Calculated properties

According to r2SCAN+rVV10 shifted to the HSE06 gap, H12 N3 O7 P1 [R3c] has an E_onset (direct absorption, α = 1/μm) of 7.51 eV, a calculated onset energy in excess of the band gap E_g of 0.35 eV, an E_onset (direct absorption, α = 10/μm) of 8.68 eV, a direct contribution to the absorption coefficient at 589 nm of 0.00 per μm and an ideal solar cell efficiency for a 0.5 μm thick absorber with direct absorption only of 0.0 %.

According to r2SCAN shifted to the HSE06 gap, PbO (lead(II) oxide) [P2_12_12_1] has an E_onset (direct absorption, α = 1/μm) of 2.96 eV, a calculated onset energy in excess of the band gap E_g of 0.18 eV, an E_onset (direct absorption, α = 10/μm) of 3.15 eV, a direct contribution to the absorption coefficient at 589 nm of 0.00 per μm and an ideal solar cell efficiency for a 0.5 μm thick absorber with direct absorption only of 4.7 %.

At the r2SCAN+rVV10 shifted to the HSE06 gap level, Br4 Cs1 Np1 [Cmcm] shows an E_onset (direct absorption, α = 1/μm) of 4.50 eV, a calculated onset energy in excess of the band gap E_g of 0.75 eV, an E_onset (direct absorption, α = 10/μm) of 4.66 eV, a direct contribution to the absorption coefficient at 589 nm of 0.00 per μm and an ideal solar cell efficiency for a 0.5 μm thick absorber with direct absorption only of 0.1 %.

At the r2SCAN+rVV10 shifted to the HSE06 gap level, C7H3N4I [P2_1] shows an E_onset (direct absorption, α = 1/μm) of 3.60 eV, a calculated onset energy in excess of the band gap E_g of 0.16 eV, an E_onset (direct absorption, α = 10/μm) of 3.66 eV, a direct contribution to the absorption coefficient at 589 nm of 0.00 per μm and an ideal solar cell efficiency for a 0.5 μm thick absorber with direct absorption only of 0.9 %.

According to r2SCAN shifted to the HSE06 gap, Li8PbO6 (octalithium plumbate) [R-3] has an E_onset (direct absorption, α = 1/μm) of 4.21 eV, a calculated onset energy in excess of the band gap E_g of 0.12 eV, an E_onset (direct absorption, α = 10/μm) of 4.44 eV, a direct contribution to the absorption coefficient at 589 nm of 0.00 per μm and an ideal solar cell efficiency for a 0.5 μm thick absorber with direct absorption only of 0.0 %.

At the r2SCAN+rVV10 shifted to the HSE06 gap level, C9H7FO4 [P-1] shows an E_onset (direct absorption, α = 1/μm) of 4.24 eV, a calculated onset energy in excess of the band gap E_g of 0.10 eV, an E_onset (direct absorption, α = 10/μm) of 4.35 eV, a direct contribution to the absorption coefficient at 589 nm of 0.00 per μm and an ideal solar cell efficiency for a 0.5 μm thick absorber with direct absorption only of 0.0 %.

At the r2SCAN+U shifted to the HSE06 gap level, Cr2 Mo1 Na3 O6 [C2/m] shows an E_onset (direct absorption, α = 1/μm) of 4.15 eV, a calculated onset energy in excess of the band gap E_g of 1.01 eV, an E_onset (direct absorption, α = 10/μm) of 4.56 eV, a direct contribution to the absorption coefficient at 589 nm of 0.00 per μm and an ideal solar cell efficiency for a 0.5 μm thick absorber with direct absorption only of 0.0 %.

At the r2SCAN shifted to the HSE06 gap level, γ-lithium phosphate shows an E_onset (direct absorption, α = 1/μm) of 8.74 eV, a calculated onset energy in excess of the band gap E_g of 0.87 eV, an E_onset (direct absorption, α = 10/μm) of 9.24 eV, a direct contribution to the absorption coefficient at 589 nm of 0.00 per μm and an ideal solar cell efficiency for a 0.5 μm thick absorber with direct absorption only of 0.0 %.

According to r2SCAN+U+rVV10 shifted to the HSE06 gap, RbHgMnCl5 [C2/c] has an E_onset (direct absorption, α = 1/μm) of 3.32 eV, a calculated onset energy in excess of the band gap E_g of 0.28 eV, an E_onset (direct absorption, α = 10/μm) of 3.82 eV, a direct contribution to the absorption coefficient at 589 nm of 0.00 per μm and an ideal solar cell efficiency for a 0.5 μm thick absorber with direct absorption only of 2.0 %.

At the r2SCAN+rVV10 shifted to the HSE06 gap level, Br3 Cl1 H2 Pr2 [P3m1] (remark: 4f levels left out) shows an E_onset (direct absorption, α = 1/μm) of 4.78 eV, a calculated onset energy in excess of the band gap E_g of 0.04 eV, an E_onset (direct absorption, α = 10/μm) of 4.83 eV, a direct contribution to the absorption coefficient at 589 nm of 0.00 per μm and an ideal solar cell efficiency for a 0.5 μm thick absorber with direct absorption only of 0.0 %.

According to r2SCAN+U shifted to the HSE06 gap, F7 Na1 Ni2 Tl2 [I4/mmm] has an E_onset (direct absorption, α = 1/μm) of 4.80 eV, a calculated onset energy in excess of the band gap E_g of 0.00 eV, an E_onset (direct absorption, α = 10/μm) of 4.88 eV, a direct contribution to the absorption coefficient at 589 nm of 0.00 per μm and an ideal solar cell efficiency for a 0.5 μm thick absorber with direct absorption only of 0.0 %.

According to r2SCAN shifted to the HSE06 gap, F5 La1 Sn1 [C2/c] has an E_onset (direct absorption, α = 1/μm) of 5.20 eV, a calculated onset energy in excess of the band gap E_g of 0.07 eV, an E_onset (direct absorption, α = 10/μm) of 5.32 eV, a direct contribution to the absorption coefficient at 589 nm of 0.00 per μm and an ideal solar cell efficiency for a 0.5 μm thick absorber with direct absorption only of 0.0 %.

At the r2SCAN+rVV10 shifted to the HSE06 gap level, C14H14O2 [P-1] shows an E_onset (direct absorption, α = 1/μm) of 4.81 eV, a calculated onset energy in excess of the band gap E_g of 0.00 eV, an E_onset (direct absorption, α = 10/μm) of 5.25 eV, a direct contribution to the absorption coefficient at 589 nm of 0.00 per μm and an ideal solar cell efficiency for a 0.5 μm thick absorber with direct absorption only of 0.0 %.

At the r2SCAN shifted to the HSE06 gap level, Sr2InRh3O8 [R3m] shows an E_onset (direct absorption, α = 1/μm) of 3.19 eV, a calculated onset energy in excess of the band gap E_g of 0.19 eV, an E_onset (direct absorption, α = 10/μm) of 3.43 eV, a direct contribution to the absorption coefficient at 589 nm of 0.00 per μm and an ideal solar cell efficiency for a 0.5 μm thick absorber with direct absorption only of 3.1 %.

According to r2SCAN+rVV10 shifted to the HSE06 gap, Na3MgIn3Cl8 [R-3m] has an E_onset (direct absorption, α = 1/μm) of 3.58 eV, a calculated onset energy in excess of the band gap E_g of 0.52 eV, an E_onset (direct absorption, α = 10/μm) of 3.67 eV, a direct contribution to the absorption coefficient at 589 nm of 0.00 per μm and an ideal solar cell efficiency for a 0.5 μm thick absorber with direct absorption only of 0.8 %.

At the r2SCAN+rVV10 shifted to the HSE06 gap level, C12H12Dy2N2O16 [P-1] (remark: 4f levels left out) shows an E_onset (direct absorption, α = 1/μm) of 5.22 eV, a calculated onset energy in excess of the band gap E_g of 0.35 eV, an E_onset (direct absorption, α = 10/μm) of 6.23 eV, a direct contribution to the absorption coefficient at 589 nm of 0.00 per μm and an ideal solar cell efficiency for a 0.5 μm thick absorber with direct absorption only of 0.0 %.